Simulation summary

Task: estimate the DFT-PBEsol result for monoclinic Ba2Mg4PdPt [Pm].
Answer: mean distance d_avg of the 9 nearest atoms from the Pd site 2.969 Å